Computed values

crystal, symmetry, case, functional, remark, result
Cd3Zn2Se3Te2, Cm, -0.75% uniaxial strain along [100], PET-OMat-S (machine-learned potential), -, energy difference ΔE with respect to the unstrained lattice 0.317 meV/atom; axial stress under uniaxial loading (tensile positive) -0.436 GPa
Y2C electride, R-3m, "+1.5% biaxial strain in the (10-10) plane, other dimensions held", SevenNet-l3i5 (machine-learned potential), -, energy difference ΔE with respect to the unstrained lattice 4.537 meV/atom; mean biaxial stress (tension positive) 2.010 GPa
Cd4Mg3S2Se5, #160, "+2.4% (11-20) biaxial strain, out-of-plane dimension fixed", DFT (r2SCAN), -, energy difference ΔE with respect to the unstrained lattice 11.36 meV/atom; mean biaxial stress (tension positive) 3.634 GPa
SiC, P3m1, "+2% biaxial strain in the (11-20) plane, other dimensions held", MEAM (force field), -, energy difference ΔE with respect to the unstrained lattice 13.89 meV/atom; mean biaxial stress (tension positive) 10.34 GPa
V3W5, #229, "+2.4% [111] uniaxial strain, lateral dimensions fixed", DFT-PBEsol, doubtful, energy difference ΔE with respect to the unstrained lattice 10.10 meV/atom
InCr4NiSe8, #216, "+2.25% [001] uniaxial strain, lateral dimensions fixed", MACE-MPA-0 (machine-learned potential), -, energy difference ΔE with respect to the unstrained lattice 2.835 meV/atom; axial stress under uniaxial loading (tensile positive) 1.866 GPa
tetragonal AgGaS2, -, +1% strain applied along the [100] axis, DFT-PBEsol, -, energy difference ΔE with respect to the unstrained lattice 0.246 meV/atom; axial stress under uniaxial loading (tensile positive) 0.405 GPa
Heusler TiCo2Al, #225, "+3% [001] uniaxial strain, lateral dimensions fixed", DFT (LDA), doubtful, energy difference ΔE with respect to the unstrained lattice 8.543 meV/atom; axial stress under uniaxial loading (tensile positive) 6.684 GPa
wolframite InTaO4, #13, "biaxial ε∥ = -2%, (010) plane", CHGNet 0.3.0+D3(BJ) (machine-learned potential), -, energy difference ΔE with respect to the unstrained lattice 6.561 meV/atom; mean biaxial stress (tension positive) -4.282 GPa
FeB-type TiSi, Pnma, +2.25% shear strain between [001] and [010], PET-OMat-S (machine-learned potential), -, energy difference ΔE with respect to the unstrained lattice 1.895 meV/atom; shear stress 1.821 GPa
Fe3CoPt4Ni4, Pmm2, +3.6% shear strain between [001] and [100], EAM (force field), -, energy difference ΔE with respect to the unstrained lattice 4.533 meV/atom; shear stress 3.368 GPa
InGa6P4Sb3, #8, +0.5% strain applied along the [010] axis, SevenNet-l3i5 (machine-learned potential), -, energy difference ΔE with respect to the unstrained lattice 0.146 meV/atom; axial stress under uniaxial loading (tensile positive) 0.375 GPa
Na2O, #227, "biaxial ε∥ = +2%, (111) plane", DFT-PBEsol, -, energy difference ΔE with respect to the unstrained lattice 1.975 meV/atom; mean biaxial stress (tension positive) 0.395 GPa
BaPtSi3, #107, "-4.5% (001) biaxial strain, out-of-plane dimension fixed", PET-OMAD-S (machine-learned potential), -, energy difference ΔE with respect to the unstrained lattice 58.60 meV/atom; mean biaxial stress (tension positive) -12.10 GPa
tetragonal YNbO4, -, "+2% (001) biaxial strain, out-of-plane dimension fixed", PET-MAD-S 1.6 (machine-learned potential), -, energy difference ΔE with respect to the unstrained lattice 10.62 meV/atom; mean biaxial stress (tension positive) 6.524 GPa
KAgO2, #47, "-3% (001) biaxial strain, out-of-plane dimension fixed", SCAN, -, energy difference ΔE with respect to the unstrained lattice 16.38 meV/atom; mean biaxial stress (tension positive) -5.666 GPa
SnTaO3, C2, +0.8% biaxial strain in the (100) plane, DFT-PBEsol, -, energy difference ΔE with respect to the unstrained lattice 0.285 meV/atom; mean biaxial stress (tension positive) 0.628 GPa
In2Al2Ga2Te5Se, #8, +4.5% strain applied along the [010] axis, MACE-MPA-0+D3(BJ) (machine-learned potential), -, energy difference ΔE with respect to the unstrained lattice 8.812 meV/atom; axial stress under uniaxial loading (tensile positive) 1.938 GPa
NbCoCu4, #216, "biaxial ε∥ = +1.5%, (001) plane", BEEF-vdW, -, energy difference ΔE with respect to the unstrained lattice 4.621 meV/atom; mean biaxial stress (tension positive) 3.911 GPa
Mn5Co6Si, #71, "biaxial ε∥ = +3%, (001) plane", MACE-MPA-0 (machine-learned potential), -, energy difference ΔE with respect to the unstrained lattice 22.40 meV/atom; mean biaxial stress (tension positive) 9.615 GPa
In2Al2PAs3, Cmm2, +1.5% biaxial strain in the (001) plane, DFT-PBEsol, -, energy difference ΔE with respect to the unstrained lattice 3.029 meV/atom; mean biaxial stress (tension positive) 1.335 GPa
Ni2AgCu2Al5, C2/m, -2.4% biaxial strain in the (010) plane, SevenNet-0 (machine-learned potential), -, energy difference ΔE with respect to the unstrained lattice 8.150 meV/atom; mean biaxial stress (tension positive) -3.989 GPa
MgIrSn2, #63, "+3% [001] uniaxial strain, lateral dimensions fixed", PET-OMat-S (machine-learned potential), -, energy difference ΔE with respect to the unstrained lattice 7.987 meV/atom; axial stress under uniaxial loading (tensile positive) 3.895 GPa
In2Al4As5Sb, #156, "biaxial ε∥ = +1%, (0001) plane", MACE-MPA-0+D3(BJ) (machine-learned potential), -, energy difference ΔE with respect to the unstrained lattice 2.137 meV/atom; mean biaxial stress (tension positive) 1.317 GPa